CuAuPd4 (P4/mmm)
functional: HSE06
remark: doubtful: it includes the strain energy of another functional's geometry
formation energy: -0.12 eV per atom

Lu2Ba2O5 (P4/mmm)
functional: optB88-vdW
computed VBM–CBM gap: 2.06 eV